| crystal | space group | functional | remark | result |
|---|---|---|---|---|
| Nb₂Se₉ | P-1 | HSE06 + SOC | - | undoped Seebeck coefficient (900 K) -550 μV/K |
| Ga2Te3 | Cc | r2SCAN + SOC | The undoped crystal's own electrons and holes change the coefficient by 10 μV/K or more up to 10¹⁸ per cm³ at 900 K, and the second set's often at heavier doping and lower temperature too. Those values hang on the gap, and on giving electrons and holes the same relaxation time. r2SCAN usually makes a gap too narrow. HSE06 gives these bands a gap of 1.15 eV | undoped Seebeck coefficient (best conducting, 600 K) 91 μV/K; undoped Seebeck coefficient (best conducting, 900 K) -1 μV/K; undoped Seebeck coefficient (second, 600 K) -507 μV/K; undoped Seebeck coefficient (second, 900 K) -346 μV/K; undoped Seebeck coefficient (third, 600 K) 31 μV/K; undoped Seebeck coefficient (third, 900 K) -34 μV/K |
| TaCuS₃ | Pnma | r2SCAN + SOC | The undoped crystal's own electrons and holes change the coefficient by 10 μV/K or more up to 10¹⁹ per cm³ at 600 K and up to 10²⁰ at 900 K, and the second set's often at heavier doping and lower temperature too. Those values, of which some even have their sign reversed, hang on the gap, and on giving electrons and holes the same relaxation time. r2SCAN usually makes a gap too narrow. HSE06 gives these bands a gap of 1.15 eV | undoped Seebeck coefficient (a, 300 K) 462 μV/K; undoped Seebeck coefficient (a, 600 K) 314 μV/K; undoped Seebeck coefficient (a, 900 K) 241 μV/K; undoped Seebeck coefficient (b, 300 K) -524 μV/K; undoped Seebeck coefficient (b, 600 K) -215 μV/K; undoped Seebeck coefficient (b, 900 K) -141 μV/K |
| Ag₂CaSiTe₄ | I-42m | HSE06 + SOC | - | undoped Seebeck coefficient (900 K) 147 μV/K |
| RhAsS₄ | C2/m | r2SCAN + SOC | The undoped crystal's own electrons and holes change the coefficient by 10 μV/K or more up to 10¹⁹ per cm³ at 900 K, and the second set's often at heavier doping and lower temperature too. Those values hang on the gap, and on giving electrons and holes the same relaxation time. r2SCAN usually makes a gap too narrow. HSE06 gives these bands a gap of 1.41 eV | undoped Seebeck coefficient (600 K) -193 μV/K; undoped Seebeck coefficient (900 K) -18 μV/K |
| InBa₂SbS₅ | Cmc2₁ | r2SCAN + SOC | - | undoped Seebeck coefficient (900 K) -202 μV/K |
| Sr₂Ba₂As₂O | I4/mmm | r2SCAN + SOC | The undoped crystal's own electrons and holes change the coefficient by 10 μV/K or more up to 10¹⁸ per cm³ at 900 K, and the second set's often at heavier doping and lower temperature too. Those values hang on the gap, and on giving electrons and holes the same relaxation time. r2SCAN usually makes a gap too narrow. HSE06 gives these bands a gap of 1.07 eV | undoped Seebeck coefficient (600 K) -155 μV/K; undoped Seebeck coefficient (900 K) -177 μV/K |
| PtGe₂Te₂Se₂ | C2/m | r2SCAN + SOC | The undoped crystal's own electrons and holes change the coefficient by 10 μV/K or more up to 10¹⁸ per cm³ at 300 K, up to 10¹⁹ at 600 K and up to 10²⁰ at 900 K, and the second set's often at heavier doping and lower temperature too. Those values, of which some even have their sign reversed, hang on the gap, and on giving electrons and holes the same relaxation time. r2SCAN usually makes a gap too narrow. HSE06 gives these bands a gap of 0.40 eV | undoped Seebeck coefficient (third, 300 K) -122 μV/K; undoped Seebeck coefficient (third, 600 K) -68 μV/K; undoped Seebeck coefficient (third, 900 K) -34 μV/K |